DFT (LDA) predicts that BN (boron nitride) (P-6m2) (remark: doubtful) has a m_h* (harmonic average over directions) of 0.913 m_0. PBE+D3(BJ) gives zinc-blende boron phosphide (+0.8% uniaxial strain along [001]) a m_h* (harmonic average over directions) of 0.285 m_0, a strain energy of 0.736 meV per atom and a σ (uniaxial, tension positive) of 2.600 GPa. DFT (PBE) gives 3C-silicon carbide (F-43m) (+1.2% uniaxial strain along [110]) a m_h* (harmonic average over directions) of 0.494 m_0, a strain energy of 2.115 meV per atom and a σ (uniaxial, tension positive) of 5.355 GPa. In experiments on unstrained SiC (3C, F-43m), the hole mass is 0.45 m_e. DFT (LDA) gives ZnTe (zinc telluride) a m_h* (harmonic average over directions) of 0.184 m_0. Experiment gives it a hole mass of 0.6 m_e (zincblende). SCAN gives Tl2NaRhF6 (Fm-3m) (remark: doubtful) a m_h* (harmonic average over directions) of 8.318 m_0. DFT (PBEsol) predicts that K4ZnAs2 (R-3m) (at 1 GPa) (remark: doubtful) has a m_h* (harmonic average over directions) of 2.179 m_0. DFT (PBEsol) gives InGa2P2As (P3m1) a m_h* (harmonic average over directions) of 0.122 m_0, a Voigt–Reuss–Hill shear modulus of 41.03 GPa, a Young's modulus E in the Hill approximation of 103.4 GPa, a C11 of 132.2 GPa and a C12 of 43.77 GPa. AM05 predicts that GaP (gallium(III) phosphide) has a m_h* (harmonic average over directions) of 0.212 m_0. Measurements on it find a hole mass of 0.6 m_e (cubic). DFT (LDA) predicts that BaSr3S4 (Pm-3m) has a m_h* (harmonic average over directions) of 0.522 m_0. DFT (r2SCAN) gives ScGa2AlN4 (Cmmm) (remark: doubtful) a m_h* (harmonic average over directions) of 0.655 m_0. PBEsol+D3(BJ) predicts that antiperovskite K3OI (at 6 GPa) has a m_h* (harmonic average over directions) of 1.035 m_0. DFT (r2SCAN) gives cubic boron arsenide a m_h* (harmonic average over directions) of 0.220 m_0.